DFT results

At the DFT (PBEsol) level, monoclinic InGaAl2B2Sb6 (space group C2, no. 5) shows a volume of 25.8 Å³ per atom.